First-principles data

Within DFT (PBEsol), the (110) surface of Y5AgIn4 in P4/mmm (10.0 Å film) is found to have a surface energy of 1.02 J m⁻².
The (010) surface plane of gersdorffite-Pca21 (NiAsS) (11.2 Å thick layer) was studied in HSE06 hybrid DFT (remark: doubtful: it includes the strain energy of another functional's geometry), where its surface energy equals 0.64 J m⁻².
Within r2SCAN meta-GGA, a neutral Ta-on-V antisite (site 3 of 4) in HfTa3V8 in P3m1 (36-atom cell) is found to have a mean outward relaxation of the nearest neighbours around the defect of 0.041 Å and a largest displacement of a host atom of 0.070 Å.
Experimentally, undoped In2O3 (cubic bixbyite, Ia-3) has an optical gap of 3.75 eV. Fe_In (site 1 of 2) in bixbyite In2O3 (1 out of 16) was studied in HSE06 hybrid DFT, where its theoretical max. energy gap near EF equals 2.460 eV, its theoretical HOMO-LUMO gap equals 2.460 eV, its total magnetic moment per cell equals 1 μ_B and its largest local spin magnetic moment μ_spin equals 1.090 μ_B.
In_Sn (site 1 of 2) in Au4Hf2ZrSn4 in Fmm2, no. 42 (1 out of 12) was studied in HSE06 hybrid DFT (remark: doubtful: it includes the strain energy of another functional's geometry), where its ΔE_sub equals 0.62 eV.
Ag_Cu in SrCu2B2O6 in I4/mcm, no. 140 (1 out of 8) was studied in r2SCAN meta-GGA (remark: not the ground state), where its total magnetic moment per cell equals 6 μ_B and its largest local spin magnetic moment μ_spin equals 0.670 μ_B.
The (010) surface plane of HgGeSe in P21/m, no. 11 (4.0 Å thick layer) was studied in r2SCAN meta-GGA, where its E_vac − E_CBM equals 4.03 eV.
Within r2SCAN meta-GGA, Va_Pd (q = 0) (site 3 of 4) in VPd9Zn2 in P4/mmm, no. 123 (supercell of 48 atoms) is found to have a density of states N(E) averaged over approximately EF ± 0.4 eV of 0.824 states/eV per atom.
P_Ga in AgGaTe2 in I-42d, no. 122 (1 out of 8) was studied in MS-B86bl (remark: doubtful: it includes the strain energy of another functional's geometry), where its ΔE_sub equals 2.35 eV.
ScGa2F9 in P-3m1, no. 164 was studied in PET-MAD-S 1.6 (machine-learned potential), where its atomic volume equals 14.3 Å³ per atom.
The (10-10) surface plane of Au5Al in P-62m, no. 189 (17.2 Å thick layer) was studied in HSE12s, where its WF equals 4.74 eV.
Within PET-OMat-S (machine-learned potential), Zr6Al2GaN3 in C2/m, no. 12 is found to have an atomic volume of 16.5 Å³ per atom.
Within DFT-LDA, a (001)-cut slab of Pd4Ni (approximately 9 Å thick, {100} in cubic notation, with lithium replacing the outermost palladium) is found to have a WF of 3.04 eV.
Within HSE03+SOC, the (110) surface plane of Rb2TaF2Br4 in C2/m, no. 12 (17.8 Å thick layer) is found to have a theoretical bandgap of 0.00 eV.
The (100) surface of HfVGa in P4/nmm (7.4 Å film) was studied in HISS, where its theoretical bandgap equals 0.00 eV.
In substituting for Pd (site 1 of 3) in Ca2Pd4ZnGe3 in P-4m2 (1 in 16) was studied in rev-vdW-DF2 (remark: doubtful: it includes the strain energy of another functional's geometry), where its ΔE_sub equals 0.98 eV.
Within r2SCAN meta-GGA, the (11-20) surface of Mg2SeTe in R3m (19.7 Å film) is found to have an E_vac − E_CBM of 3.24 eV.
Within HSEsol, the (100) surface plane of HfS in I41md, no. 109 (11.8 Å thick layer) is found to have a theoretical minimum direct band gap of 0.316 eV.
Within r²SCAN+rVV10, a neutral S vacancy (site 4 of 10) in NbTi2Mo2S10 in Cm (30-atom cell) is found to have a density of states N(E) averaged over approximately EF ± 0.4 eV of 0.407 states/eV per atom.
Within r²SCAN-L, CaRu2BGe2 in P4/mmm, no. 123 is found to have a density of states N(E) averaged over approximately EF ± 0.4 eV of 0.369 states/eV per atom.
As_Se (site 3 of 3) in Cd5ZnS3Se3 in R3, no. 146 (1 out of 12) was studied in DD-r²SCANH, where its theoretical max. energy gap near EF equals 0.938 eV, its total magnetic moment per cell equals 1 μ_B and its largest local spin magnetic moment μ_spin equals 0.267 μ_B.
Within rMS-RPBEl, a (110)-cut slab of AuZn2Ga (ca. 7 Å thick, outermost gold exchanged for nickel) is found to have a WF of 4.34 eV.
Within r2SCAN meta-GGA, Vac_Zr (q = 0) (site 1 of 3) in ordered Hf0.25Zr0.75O2 in Cm, no. 8 (supercell of 36 atoms) is found to have a mean outward relaxation of the nearest neighbours around the defect of 0.197 Å and a largest displacement of a host atom of 0.457 Å.
Within r²SCAN+SOC, P substituting for C in Hf2ZnC in P63/mmc (1 in 8) is found to have a density of states N(E) averaged over approximately EF ± 0.4 eV of 0.525 states/eV per atom.